Mg2Cu3Si (P63/mmc): calculated and measured properties

Lattice constant c: calculated: r2SCAN 7.812 Å | measured: 7.87 Å (MgZn2 type (C14)); 7.872 Å (C14); 7.889 Å (MgZn2 type (C14), low-temperature form)
Lattice constant a: calculated: r2SCAN 4.978 Å | measured: 5.014 Å (MgZn2 type (C14), low-temperature form); 5 Å (MgZn2 type (C14)); 5.004 Å (C14)